Simulation summary

## amorphous Si3N4 with surface densities of 4.3 NH2 and 4.3 NH per nm², reaction [C11H19O2]* + HfCp(NMe2)3 → NMe2* + [C11H19O2]Hf(C5H5)(NMe2)2 (HfCp(NMe2)3 = (cyclopentadienyl)tris(dimethylamido)hafnium) at a full inhibitor layer of 2,2,6,6-tetramethyl-3,5-heptanedione (enol) (bound by Hthd + NH2* → C11H19O2* + NH3; 1.7 per nm²), simulation cell cross-section 1.16 nm²
rev-vdW-DF2//r²SCAN+rVV10 results
remark: not checked against measurements; from a constrained structure, not a true saddle; its edge-sharing tetrahedra may be unusually reactive; one patch of a glass that a learned potential made; the slab has a lower form
TS energy relative to separated reactants: 7.04 eV
ETS − EIS, with the adsorbed state as initial state (IS): 7.71 eV

## amorphous HfO2 with 6.7 OH per nm², reaction O-H* + MoO2Cl2 → O-MoO2Cl* + HCl at a full inhibitor layer of trimethoxy(propyl)silane (bound by Si(nPr)(OMe)3 + H* → SiC5H13O2* + CH4O; 2.5 per nm²), 1.19 nm² cell
r²SCAN+rVV10 results
remark: not checked against measurements; from a constrained structure, not a true saddle; one patch of a glass that a learned potential made
TS energy relative to separated reactants: 0.48 eV
ETS − EIS, with the adsorbed state as initial state (IS): 0.88 eV
ΔE‡ shift of the TS level by the inhibitor (inhibited − uninhibited, best site on each): 1.60 eV

## clean Cu(111), reaction Hf(NMe2)4 → C8H23HfN4* + H* (by C-H scission; Hf(NMe2)4 = tetrakis(dimethylamido)hafnium) at a full inhibitor layer of HCOOH (bound by HCOOH → CHO2* + ½ H2; 6.7 per nm²), less one molecule per cell,, simulation cell cross-section 1.48 nm²
rev-vdW-DF2//r²SCAN+rVV10 results
remark: not checked against measurements; an unconfirmed saddle; the inhibitors move aside, over an unknown barrier
TS energy relative to separated reactants: -1.02 eV
ETS − EIS, with the adsorbed state as initial state (IS): 0.34 eV

## amorphous SiO2 with 4.1 OH per nm², reaction O-H* + HfCp(NMe2)3 → O-Hf(C5H5)(NMe2)2* + HNMe2 (HfCp(NMe2)3 = (cyclopentadienyl)tris(dimethylamido)hafnium) at a full inhibitor layer of pivalic acid (bound by tBuCOOH + OH* → C5H9O2* + H2O; 2.8 per nm²), 1.45 nm² cell
rev-vdW-DF2//r²SCAN+rVV10 results
remark: not checked against measurements; a spectator ligand has slipped on or left its metal; one patch of a glass that a learned potential made; the slab has a lower form
TS energy relative to separated reactants: 0.69 eV
ETS − EIS, with the adsorbed state as initial state (IS): 1.52 eV
ΔE‡ shift of the TS level by the inhibitor (inhibited − uninhibited, best site on each): 2.15 eV
ΔE_rxn (separated reactants → adsorbed products): 0.56 eV
ΔE_rxn (separated reactants → separated products): 0.20 eV

## clean Ru(0001), reaction [C4H9S]* + HfI4 → I* + [C4H9S]HfI3 at a full inhibitor layer of butanethiol (bound by BuSH → C4H9S* + ½ H2; 5.7 per nm²), simulation cell cross-section 1.57 nm²
r²SCAN+rVV10 results
remark: not checked against measurements; a higher saddle may lie on the way; an inhibitor lifts off the surface, over an unknown barrier; includes a rearrangement of the surface; the top may be a constrained point on the way into the layer
TS energy relative to separated reactants: 1.94 eV

## amorphous Al2O3 with 7.2 OH per nm², reaction O-H* + MoO2Cl2 → O-MoO2Cl* + HCl at a full inhibitor layer of bis(dimethylamino)dimethylsilane (bound by SiMe2(NMe2)2 + H* → SiC4H12N* + C2H7N; 1.8 per nm²), less one molecule per cell,, 1.11 nm² cell
HSE06-D3(BJ)//r²SCAN+rVV10 results
remark: not checked against measurements; one patch of a glass that a learned potential made; the slab has a lower form
TS energy relative to separated reactants: -0.85 eV
ETS − EIS, with the adsorbed state as initial state (IS): 0.69 eV
ΔE_rxn (separated reactants → adsorbed products): -1.43 eV
ΔE_rxn (separated reactants → separated products): -0.93 eV

## clean W(110), reaction Hf(NMe2)4 → Hf(NMe2)3* + NMe2* (Hf(NMe2)4 = tetrakis(dimethylamido)hafnium) at a full inhibitor layer of 1-hexyne (bound by BuCCH → C6H9* + ½ H2; 5.4 per nm²), less one molecule per cell,, simulation cell cross-section 1.48 nm²
r²SCAN+rVV10 results
remark: not checked against measurements; from a constrained structure, not a true saddle
TS energy relative to separated reactants: 3.80 eV
ETS − EIS, with the adsorbed state as initial state (IS): 4.38 eV
ΔE‡ shift of the TS level by the inhibitor (inhibited − uninhibited, best site on each): 7.38 eV

## amorphous TiO2 with 4.1 OH per nm², reaction O-[C3H9Si]* + MoO2Cl2 → O-MoOCl2(O[C3H9Si])* at a full inhibitor layer of (dimethylamino)trimethylsilane (bound by SiMe3(NMe2) + H* → SiC3H9* + C2H7N; 3.4 per nm²), less one molecule per cell,, 1.46 nm² cell
r²SCAN+rVV10 results
remark: not checked against measurements; one patch of a glass that a learned potential made
TS energy relative to separated reactants: 0.71 eV
ETS − EIS, with the adsorbed state as initial state (IS): 1.55 eV
ΔE_rxn (separated reactants → adsorbed products): -0.90 eV

## bare TiN(100) surface, reaction Mo(PhEt)2 → Mo(PhEt)* + PhEt* (Mo(PhEt)2 = bis(ethylbenzene)molybdenum) at a full inhibitor layer of aniline (bound by aniline → C6H6N* + ½ H2; 4.5 per nm²), less one molecule per cell,, simulation cell cross-section 1.78 nm²
rev-vdW-DF2//r²SCAN+rVV10 results
remark: not checked against measurements; a structure isn't fully relaxed; from a constrained structure, not a true saddle
TS energy relative to separated reactants: 4.65 eV
ΔE‡ shift of the TS level by the inhibitor (inhibited − uninhibited, best site on each): 4.44 eV

## bare Mo(110), reaction Mo(PhEt)2 → C16H19Mo* + H* (by C-H scission; Mo(PhEt)2 = bis(ethylbenzene)molybdenum) at a full inhibitor layer of acetylacetone (enol) (bound by Hacac → C5H7O2* + ½ H2; 3.3 per nm²), less one molecule per cell,, 1.54 nm² cell
optB88-vdW//r²SCAN+rVV10 results
remark: not checked against measurements
TS energy relative to separated reactants: -0.03 eV
ETS − EIS, with the adsorbed state as initial state (IS): 1.08 eV
ΔE‡ shift of the TS level by the inhibitor (inhibited − uninhibited, best site on each): 2.83 eV
ΔE_rxn (separated reactants → adsorbed products): -1.25 eV

## Si(111):H with one H per top Si, etch step (*Si)GeBr3 + Br(g) → *Si• + GeBr4(g) (Br• breaking the last Ge-Si back bond, from the Ge side), 1.15 nm^2 surface supercell
HSE06-D3(BJ)//r²SCAN+rVV10 with a ωB97M-V cluster correction results
remark: r2SCAN+rVV10 missed its lab check on barriers; a barrierless path may exist; semilocal DFT tends to lower or remove radicals' barriers; the saddle covers only a later part of the step; without the halogen atom's spin-orbit coupling
TS energy relative to separated reactants: 0.36 eV

## amorphous SiOₓ with x = 1.5 (modelled as Si44O66), reaction Si-O + HF → Si-F + H-O of one molecule with one Si-O bond, at one 1.63 Å bond picked as typical, with the attacked Si bonded to 3 O and 1 Si, and the leaving O to 2 Si at an angle of 137° to the bond
PBE0-D3(BJ) on r²SCAN+rVV10 geometries results
remark: barely checked against measurements; the glass is a bond-switching model; probably about 0.2 eV too low, to judge by coupled cluster on molecules
ETS (vs. free gas + empty glass): 1.06 eV
barrier to reaction from the molecule's energetically most favourable state beside the bond: 1.51 eV